Calculated properties

The reaction [C6H17N2Si]* + Mo(MeCp)(CO)2(NO) → [C6H17N2Si]Mo(MeCp)(CO)(NO)* + CO (Mo(MeCp)(CO)2(NO) = dicarbonyl(methylcyclopentadienyl)(nitrosyl)molybdenum) at a full inhibitor layer of bis(dimethylamino)dimethylsilane (bound by SiMe2(NMe2)2 → SiC6H17N2* + ½ H2; 2.0 per nm²) on bare (110) face of molybdenum (1.54 nm² cell) was studied in rev-vdW-DF2//r2SCAN+rVV10 (remark: not checked against measurements; the separated products may be too high), where its ΔE_r for non-interacting reactants going to non-interacting products equals 1.18 eV. Within RPBE//rev-vdW-DF2, the reaction 2 NH2* → NH3* + NH* on N/Ti-terminated TiN(100) (remark: not checked against measurements) is found to have a reaction energy for separately adsorbed reactants and products of 0.42 eV. Within HSE06-D3(BJ)//r2SCAN+rVV10, the reaction Cl* + H* → HCl(g) (recombinative desorption; both atoms leave one Ge atom) with both atoms from the first of two neighbouring top atoms that aren't dimerised (GeH-Cl and GeH-H) on otherwise hydrogen-covered silicon (001)-(2×1) surface with a germanium top layer (2.36 nm² cell) (remark: not checked against measurements) is found to have a reaction energy with products at infinite separation of 1.48 eV, an energy change of reaction up to the adsorbed products of 1.23 eV and an E_des of the gaseous product of 0.25 eV. Within RPBE//r2SCAN+rVV10, the reaction H* + H* → H2(g) (recombinative desorption) at neighbouring atoms of two dimers in one row (Si-H and Si-H) on H-covered Si(001)-2×1, with one Sb atom as the first atom's partner in its dimer (no H on Sb, 2.36 nm² cell) (remark: not checked against measurements) is found to have a reaction energy with products at infinite separation of 2.10 eV, an energy change of reaction up to the adsorbed products of 2.12 eV and an E_des of the gaseous product of -0.02 eV.